First-principles data

DFT-r2SCAN gives Pb2Cu5Ni10V3 (P-4m2, no. 115) a shear modulus of 38 GPa and a Young's modulus of 102 GPa.